Computed values

formula; symmetry; theory; remark; result
AgNa₅Si₂S₇; C2/c; r²SCAN; -; "mean Bader atomic volume of sodium 9.9 Å3; mean Bader atomic volume of silver 24.8 Å3; mean Bader atomic volume of silicon 5.8 Å3; mean Bader atomic volume of sulfur 34.3 Å3"
C4H14N2O6P2Zn2; P21/c; r²SCAN+rVV10; -; E_f -0.85 eV per atom
PdCo₂Sc₃; P4/mmm; r²SCAN; -; "G 59.9 GPa; Young's modulus E 152 GPa; Poisson's ratio 0.27; volumetric mass density 6.09 g/cm³; bulk modulus (K) 108 GPa; universal anisotropy index A^U 0.02"
MgSr₂GeN; P4/mmm; r²SCAN; -; ρλ along the worst axis 69.1 ×10⁻¹⁶ Ω m²
TiTaMn2Ir2Al2; P-4m2; r²SCAN; -; "d(log moment)/d(log volume) 3.24; bulk modulus (K) 228 GPa"
SnAlMg₄; P4/mmm; r²SCAN; -; "volume-normalized absorption cross section of a small nanosphere in water (400–700 nm) 6.9 μm²/μm³; volume-normalized absorption cross section of a small nanosphere in water (700–1350 nm) 8.6 μm²/μm³"
filled skutterudite LaOs4P12; Im-3; r²SCAN; -; "Drude plasma energy ħΩ_p 1.71 eV; √⟨v_F²⟩ 2.38 ×10⁵ m/s; figure of merit ρ0λ 43.7 ×10⁻¹⁶ Ω m²"
PtCo₂Cs₂Se₄; Fmmm; r²SCAN+rVV10 shifted to the HSE06 gap; -; "static refractive index n(0) 2.57; ε∞ 6.59; refractive index n (λ = 589 nm) 2.99; Δn(λ → ∞) 0.226; refractive-index anisotropy at 589 nm 0.580; photon energy at which the direct absorption coefficient reaches 1 μm⁻¹ 1.97 eV"
NbHfCe₂N₅; Cmc2₁; r²SCAN; -; "5d-projected electron count per Ce site in the occupied bands 1.5; centre of gravity of the occupied Ce 5d states with respect to the Fermi energy -3.89 eV; 4f-projected electron count per Ce site in the occupied bands 1.1; centre of gravity of the occupied Ce 4f states with respect to the Fermi energy -0.91 eV; 5d-projected electron count per Hf site in the occupied bands 2.0; centre of gravity of the occupied Hf 5d states with respect to the Fermi energy -4.22 eV"
AuSc₂C; P6₃/mmc; r²SCAN; -; computed SOC-corrected band gap 0.00 eV
In₂Ag₇Mg₂; Imm2; r²SCAN; -; "Drude plasma energy ħΩ_p 5.81 eV; √⟨v_F²⟩ 9.49 ×10⁵ m/s; figure of merit ρ0λ 14.7 ×10⁻¹⁶ Ω m²; minimum plasma frequency 4.88 eV; maximum Drude plasma frequency 6.85 eV; ρ × λ (best axis) 11.2 ×10⁻¹⁶ Ω m²"
AuPd₂RhSc₄; R3̄m; r²SCAN; -; "5d-projected electron count per Au site in the occupied bands 9.6; centre of gravity of the occupied Au 5d states with respect to the Fermi energy -5.46 eV"
MgCdO2; I-42d; r²SCAN; -; "ab-plane hole mass 4.3 m_0; c-axis hole effective mass 2.2 m_0"
Bi₄Ag₃SrBa₂; P4̄m2; r²SCAN+rVV10; -; "mean Bader effective charge QB of Ba 1.32 e; mean Bader effective charge QB of Sr 1.31 e; mean Bader effective charge QB of Ag -0.32 e; mean Bader effective charge QB of Bi -0.75 e"
SrBaBr₂F₂; P4mm; r²SCAN; -; "ab-plane hole mass 2.9 m_0; c-axis hole effective mass 8.7 m_0"
Cr₂GaRbO₈; C2/m; r²SCAN; -; "effective hole mass parallel to b 1.4 m_0; hole effective mass along a direction 18° from [101̄] 6.3 m_0; hole effective mass along a direction 22° from [101] 21 m_0"
Ca2Mg(AsO4)2·2H2O; P21/c; r²SCAN; -; electron band mass 0.48 m_0
Pt₆PdCa₃B₂; R3̄m; r²SCAN; -; atomic volume 16.5 Å³ per atom
alpha-PbF2; Pnma; r²SCAN; -; "6s-projected electron count per Pb site in the occupied bands 1.9; centre of gravity of the occupied Pb 6s states with respect to the top of the valence band -4.45 eV; 6p-projected electron count per Pb site in the occupied bands 0.7; centre of gravity of the occupied Pb 6p states with respect to the top of the valence band -3.37 eV; 2p-projected electron count per F site in the occupied bands 5.6; centre of gravity of the occupied F 2p states with respect to the top of the valence band -2.64 eV"
La2CoGa10; I4/mmm; r²SCAN; -; "unsigned quadrupole coupling constant (QCC) of Co 6.74 MHz; highest nuclear quadrupole resonance frequency of cobalt 1.44 MHz"
USr₆O₈; Fm3̄m; r²SCAN+U; -; "depth of the opposite-spin VBM below the overall VBM 3.03 eV; opposite-spin CBM relative to the overall CBM 0.07 eV"
SrMg9In3; C2/m; r²SCAN; -; "hyperbolic spectral bandwidth Δ(ħω) 0.00 eV; interband ε2 averaged over 800–2500 nm 65"
NiMnYSi₂; I4̄m2; r²SCAN; -; "3p-projected electron count per Si site in the occupied bands 3.2; centre of gravity of the occupied Si 3p states with respect to the Fermi energy -3.57 eV"
Rh₂MnSe₄; Fd3̄m; r²SCAN with spin–orbit coupling; -; orbital magnetic moment of manganese with spins along the a axis 0.016 μ_B
aluminum orthoarsenate; C222₁; r²SCAN with spin–orbit coupling; -; r²SCAN energy gap with spin-orbit interaction 4.97 eV
NaCuS₂O₈; C2/m; r²SCAN; -; "first-neighbor distance r(S–O) 1.44 Å; first-neighbor distance r(Cu–O) 1.94 Å; first-neighbor distance r(Na–O) 2.39 Å"
NiTa4Te4; Pbam; r²SCAN+rVV10; -; "mean Bader effective charge QB of Ni -1.13 e; mean Bader effective charge QB of Ta 1.02 e; mean Bader effective charge QB of Te -0.74 e"
Cu₃SeS₂; Cmcm; r²SCAN; -; "first-neighbor distance r(S–S) 2.12 Å; first-neighbor distance r(Cu–Se) 2.23 Å; first-neighbor distance r(Cu–S) 2.31 Å"
C₇H₁₀CuN₂O₆; P1̄; r²SCAN+rVV10; -; E_f -0.52 eV per atom
BiTm₂K₃Te₆; C2/m; r²SCAN+rVV10 shifted to the HSE06 gap; 4f levels left out; "photon energy at which the direct absorption coefficient reaches 1 μm⁻¹ 2.99 eV; computed absorption edge offset above Eg 0.25 eV; photon energy at which the direct absorption coefficient reaches 10 μm⁻¹ 3.01 eV; direct absorption coefficient at 589 nm 0.00 per μm; theoretical maximum power conversion efficiency of a 0.5 μm thick solar cell from direct absorption 4.3 %"
Nb3Co5; Cmmm; r²SCAN; -; "real dielectric function ε1(633 nm) 9.0; ε2 at 633 nm 29"
ZrHfO; P2₁/c; r²SCAN; -; "real dielectric function ε1(633 nm) 4.3; ε2 at 633 nm 16"